Calculated properties

| Crystal | Symmetry | Case | Theory | Remark | Result |
|---|---|---|---|---|---|
| dissociative electron attachment to gas-phase C2HF3 producing CF2⁻ and CHF | - | parent molecule: trifluoroethylene | ωB97M-V//ωB97X-D3(BJ) | not checked against measurements | reaction threshold energy from thermochemistry at 0 K 4.37 eV |
| a-HfO2 with a surface OH coverage of 6.7 per nm² | - | reaction O-H* + Hf(OtBu)4 → O-Hf(OtBu)3* + tBuOH (Hf(OtBu)4 = tetrakis(tert-butoxo)hafnium) at a full inhibitor layer of trimethoxy(propyl)silane (bound by Si(nPr)(OMe)3 + H* → SiC5H13O2* + CH4O; 2.5 per nm²), cell footprint 1.19 nm² | HSE06-D3(BJ)//r²SCAN+rVV10 | not checked against measurements; crowded by its periodic images; from a constrained structure, not a true saddle; one patch of a glass that a learned potential made | activation barrier relative to the adsorbed state 4.65 eV |
| adsorbed Ta atom on Si-terminated Ta2Si(211) (CuAl2 type) | - | top atoms rearranged into the most stable geometry found in the bulk-terminated surface cell | DFT-PBEsol | the same calculation in r2SCAN missed its lab check on pure metals' adatoms; a lower path may exist; this form of the face wouldn't be stable in equilibrium | activation energy for migration across [-111] 2.30 eV; Arrhenius activation energy for diffusion (formation + migration) at right angles to [-111], stoichiometric material at 300 °C 3.01 eV |
| Ba3Al5 | P63/mmc | - | DFT-r2SCAN | - | unit-cell parameter a 6.038 Å; c-axis length 14.862 Å |
| interstitial H at the Σ7 (321)[-111] symmetric tilt grain boundary in CsCl-type NiAl | - | one impurity atom per 0.92 nm² | DFT-r2SCAN | not checked against measurements | E_seg at the most stable site, relative to a bulk NiAl interstitial site (negative = bound) -0.54 eV |
| gas-phase dissociation SbEt⁻ → Sb + C2H5⁻ | - | - | ωB97M-V//ωB97X-D3(BJ) | not checked against measurements | fragmentation energy at 0 K 3.24 eV |
| clean antimony-terminated silicon (001) surface, 2×1 | - | reaction N (adatom) + Sb (top layer) → N (top layer) + Sb (adatom) (an adatom's exchange into the top layer), cell cross-section 2.36 nm² parallel to the surface | HSE06-D3(BJ)//r²SCAN+rVV10 | not checked against measurements | transition-state energy relative to an intermediate 0.68 eV; activation energy for the back reaction 2.49 eV |
| N2(ads) → 2 N(ads) on Mo(110) with 10.7 preadsorbed F atoms per nm² | - | 1.12 nm² of surface per periodic cell | rev-vdW-DF2 | this method missed its lab check on clean surfaces' barriers; the layer rearranges into a higher form than its reference, and a lower one may exist; the layer has a lower arrangement that the search missed | barrier height from the adsorbed reactant to the transition state 0.80 eV; reverse barrier referenced to the products adsorbed separately 2.76 eV |
| isolated neutral Ne–Br diatomic system | - | collision treated classically, repulsive wall only, lowest state found, as a function of relative translational energy | scalar-relativistic Hartree-Fock | not checked against measurements | momentum transfer cross-section σmt at a collision energy of 100 eV 2.86 Å²; momentum transfer cross-section σmt at a collision energy of 300 eV 1.70 Å²; momentum transfer cross-section σmt at a collision energy of 1000 eV 0.831 Å²; momentum transfer cross-section σmt at a collision energy of 3000 eV 0.374 Å² |
| amorphous Ga-Zn mixed oxide with a molar Ga-to-Zn ratio of 1:2 | - | O atom (bonded to 1 Ga and 2 Zn; 3.62 Å from the defect) at an O vacancy (charge +2; the missing O was bonded to 4 Zn; nearest metals Zn at 2.2 Å, Zn at 2.6 Å, Zn at 3.0 Å, Ga at 3.1 Å and Zn at 3.2 Å) | HSE06 on r²SCAN geometries | such values missed their lab check; a learned potential made the glass | electric quadrupole coupling constant C_Q of the O-17 nucleus 4.55 MHz |
| germanium-I | - | point defect B_Ge, lowest-energy structure taken separately for each charge | DFT-HSE06 | - | relaxation volume in charge state -1 with the Fermi level at the valence band maximum -22.9 Å³; ΔV_rel (q = -1, EF = EC) -31.0 Å³; dE_f/dε_∥ ((001) biaxial strain, tension positive, charge state -1, EF = E_VBM) 135 meV/%; formation energy change per unit tensile strain under [110] uniaxial stress, q = -1, EF at the valence band maximum 66 meV/% |
| alpha-quartz silica | - | S_O–P_Si, charge +1, atom: S with 1 P at 2.00 Å and 1 Si at 2.13 Å, part of the defect | r²SCAN ΔSCF | such values missed their lab check, which had only other elements | S 2p core-level binding energy shift relative to substitutional S on the O site in charge state 0 1.98 eV; initial-state contribution to the S 2p core-level shift relative to substitutional S on the O site in charge state 0 2.01 eV; final-state screening term in ΔEB(S 2p) relative to S_O(q = 0) -0.03 eV |
| amorphous InGaZnO4 generated with a cooling rate of 270 K/ps | - | Ga atom (bonded to 4 O; 2.99 Å from the defect) at interstitial H (charge +1; as a hydroxyl; nearest metals Zn at 2.5 Å, Zn at 2.5 Å, In at 2.7 Å, Ga at 3.0 Å and Ga at 3.0 Å) | DFT-r2SCAN | not checked against measurements; a learned potential made the glass; without the cell's charged background, about 0.2 eV higher per unit of positive charge; with the core hole its sign may differ | initial-state contribution to the Ga 1s binding energy shift from the average over Ga atoms in the defect-free film -0.01 eV; change in the atom's initial-state Ga 1s binding energy on introducing the defect 0.13 eV |
| an isolated pair of neutral Ar and Br atoms | - | lowest electronic state found, relative to the separate atoms | scalar-relativistic Hartree-Fock | not checked against measurements | energy relative to the separated atoms at R = 3 Å 0.183 eV |
| the gas-phase ion-pair formation e⁻ + CH2=CMeCOOMe → CH3OC(O)CCH2⁺ (rearranged) + CH3⁻ + e⁻ | - | parent molecule: methyl methacrylate | PBE0-D3(BJ)//ωB97X-D3(BJ) | not checked against measurements | reaction threshold energy from thermochemistry at 0 K 12.40 eV |
| SiH3N(CH3)2* → N(CH3)2* + SiH3* on W(110) | - | - | harmonic transition-state theory on RPBE//rev-vdW-DF2 | it probably has a faster way to split | log10 kf(200 °C) in s⁻¹ 9.3; log10 kf(300 °C) in s⁻¹ 10.1; log10 kf(400 °C) in s⁻¹ 10.6; common logarithm of the rate constant of the back reaction in s⁻¹ per site, at 300 °C and unit coverages 7.5; log₁₀ of the surface reaction probability per collision from the gas phase at 300 °C 0.0 |
| single Sb atom on free-standing monolayer 1H-WS2 with a V_WS3 vacancy complex (one W and three neighbouring S, cut from the upper face) | - | as adsorbed, incident from above, supercell with 77 atoms in the sheet | HSE06+rVV10 on r²SCAN+rVV10 geometries | - | absolute HOMO level on the vacuum scale, atom side -5.68 eV; LUMO energy relative to the vacuum level on the atom's side -4.92 eV |
| rhombohedral lithium niobate | R3c | structure type LiNbO3, shear plane (01-12), shear direction [0-111], other σij = 0 | DFT-PBEsol | - | shear component of the Cauchy stress at an imposed shear strain of 1.4% 1.04 GPa; shear component of the Cauchy stress at an imposed shear strain of 3.5% 2.62 GPa; shear component of the Cauchy stress at an imposed shear strain of 7% 5.24 GPa; shear component of the Cauchy stress at an imposed shear strain of 10.5% 7.68 GPa; shear component of the Cauchy stress at an imposed shear strain of 14% 9.64 GPa; shear component of the Cauchy stress at an imposed shear strain of 15.8% 10.2 GPa |
| isolated neutral Ni–Rb diatomic system | - | lowest electronic state found, unrestricted calculation | scalar-relativistic r²SCAN | - | N↑ − N↓ at 0.25 Å separation 1; N↑ − N↓ at 0.3 Å separation 1; N↑ − N↓ at 0.35 Å separation 1; N↑ − N↓ at 0.4 Å separation 3; N↑ − N↓ at 0.45 Å separation 3; N↑ − N↓ at 0.5 Å separation 1 |
| ABC-type thermal ALD of Rh on Rh(111) (A = [RhCl(CO)2]2, B = O2, C = H2) | - | doses: 10 Pa for 2 s then 100 Pa for 10 s then 100 Pa for 10 s, with 5 s purges | a mean-field microkinetic model on rev-vdW-DF2 (worse than guessing on published processes) | this model missed its lab check; the model has no sink for the precursor's carbon, so any that stays limits growth; no sign that the precursor is stable | upper edge of the ALD window within the scanned range of 50 to 400 °C 275 °C |
| the reaction cyclo[CH(SiI2)CHCHCHCH]* → (Cp)* + SiI2* on Si-terminated IrSi(011) (axes b < a < c) | - | - | optB88-vdW//rev-vdW-DF2 | the same calculation in rev-vdW-DF2 missed its lab check | barrier height from the adsorbed reactant to the transition state 0.72 eV |
| amorphous mixed oxide of indium, gallium and zinc in the atomic proportions 2:2:1 | - | Ga atom (neighbours O at 1.88, 1.90, 1.97 and 2.12 Å; H at 1.66 Å; nearest metal Zn at 2.74 Å; 1.66 Å from the defect) at interstitial H (charge -1; as H on metal; nearest metals Ga at 1.7 Å, Zn at 1.8 Å, Zn at 2.7 Å, Ga at 3.0 Å and Ga at 3.1 Å) | DFT-r2SCAN | not checked against measurements; a learned potential made the glass; usually not the lowest form at this charge; without the cell's charged background, about 0.2 eV higher per unit of positive charge; with the core hole its sign may differ | initial-state contribution to the Ga 1s binding energy shift from the average over Ga atoms in the defect-free film 0.07 eV; change in the atom's initial-state Ga 1s binding energy on introducing the defect -0.38 eV |
| P42/nmc tetragonal HfO2 containing 3.12% lanthanum and 3.12% niobium on the metal sites | - | zero pressure, one Hf30LaNbO64 SQS | r²SCAN+rVV10 | this method missed its lab check; the tetragonal cell is distorted, and is tetragonal only on average | energy above the polar orthorhombic phase (Pca2_1) 62.5 meV per formula unit |
| beta-Si3N4 (0001) surface bearing 6.0 NH2 and 6.0 NH per nm² | - | etch step (*N)2(*NH)SiF + H2O(g) + H2O(g) → (*N)2SiF(OH)···*NH2 + H2O(g) (H2O adding across the Si-N back bond (to *NH), with a second H2O as the proton's relay), simulation cell with a 1.50 nm² cross-section parallel to the surface | RPBE//r²SCAN+rVV10 | not checked against measurements | initial-state coadsorption energy E_coads for both molecules (negative values indicate binding) -0.35 eV; net reaction energy including product desorption, relative to the separated reactants 1.24 eV; reaction energy before product desorption, relative to the separated reactants 1.12 eV; reaction energy of the product desorption step 0.11 eV |
| HI on hydroxylated α-Al2O3(0001) with 15.3 bridging OH per nm² | - | not dissociated, surface concentration 0.73E14 cm-2 | RPBE-D3//r²SCAN+rVV10 | not checked against measurements; at best metastable, as a reacted form is lower in r2SCAN+rVV10 | binding energy to the surface (negative if bound) -0.45 eV |
| reaction Co(tmeda)* → Co* + tmeda* on Co(0001) | - | tmeda: tetramethylethylenediamine | rev-vdW-DF2 | - | cobalt-nitrogen distance in the activated complex (bond being broken) 3.08 Å; ν‡ (magnitude of the imaginary frequency, fixed slab) 41 1/cm; q_Bader(ads) at the TS 0.03 e; ZPE(TS) − ZPE(reactant state) -0.07 eV |
| F-loss channel forming CHBrI⁻ in DEA to gaseous CHFBrI | - | - | CCSD(T)//ωB97X-D3(BJ) | not checked against measurements | reaction threshold energy from thermochemistry at 0 K 2.64 eV |
| Si(100)-(2×1) surface with every surface dimer terminated by one Cl per atom | - | etch step (*Ge)2(*GeCl)SiCl + HCl(g) → (*Ge)2SiCl2 + *GeHCl (HCl breaking the Si-Ge dimer bond; Ge in place of three of the site's Si neighbours), simulation cell with a 1.18 nm² cross-section parallel to the surface | r²SCAN+rVV10 | - | zero-point correction to the activation barrier from the adsorbed state -0.06 eV; change in zero-point energy from the separated reactants to the transition state -0.03 eV; ZPVE correction to the adsorption energy before reaction 0.03 eV; reaction ZPE change, ΔZPE_rxn (product minus separated reactants) 0.06 eV |
| solid Ga3(NMe2)3H6 | - | molecular crystal, space group P21/c, 4 formula units per primitive cell | rev-vdW-DF2 | - | mass density 1.621 g/cm³; unit-cell length along the unique axis 8.685 Å; lowest non-acoustic phonon frequency at the Gamma point 18 1/cm |
| bilayer of WSSe (S-W-Se from the bottom) on MoSSe (Se-Mo-S from the bottom) in AbA BaB stacking | - | stacking sequence read from the bottom up, capital letters denote anions, lattice-matched by strain | optB86b-vdW | not checked against measurements | potential step (top vacuum minus bottom vacuum) 14.4 mV; in-plane rigid-layer mode frequency 17.0 1/cm; out-of-plane rigid-layer mode frequency 31.5 1/cm |
| F in place of one Al atom 2.1 Å below the Al/Ru-terminated RuAl(110) surface | - | - | rev-vdW-DF2 | this method missed its lab check on pure metals | substitution energy of F for Al (F referenced to gas-phase HF minus ½ H2, Al to solid Al) 5.40 eV; segregation energy relative to the equivalent site 4.2 Å below the surface (negative if this site is favored) -0.26 eV |
| oxygen vacancy in amorphous mixed In–Zn oxide, metal ratio In:Zn = 1:1 | - | simulation cell of 162 atoms, sample ID 7 | HISS | a learned potential made the glass; not checked against measurements | energy separation EC − ET for the +2/0 transition between the lowest-energy sites of the two charge states -0.19 eV |